formula & system & theory & remark & result \\
\hline
the aqueous cleavage of the Si-O bond of Si(OSiH3)(OH)2-OSiH3 (a cluster model of SiO2) by acetic acid & 3 further explicit waters, etchant at 1 mol/L, associative path & ωB97M-V/SMD//B3LYP-D4 & this method missed its lab check; in ωB97M-V/SMD it lies below a neighboring minimum, so is no barrier from that side & free energy of the hydrogen-transfer transition state TS2 with respect to the isolated reactants at 25 °C 73.8 kJ/mol \\
HO$_2$⁻-mediated Ge–Ge bond oxidation of the Ge model cluster GeH$_2$F–GeH$_3$ in water & 3 more waters included explicitly, 1 mol dm⁻³ etchant, oxidation proceeds stepwise & ωB97M-V/C-PCM//B3LYP-D4 & this method missed its lab check; probably too high, as this functional overestimates saddles with a long O-O bond & ΔG‡ of TS2 measured from the separated reactants at 25 °C (Ge–O formation with Ge–Ge and O–O scission) 65.8 kJ/mol \\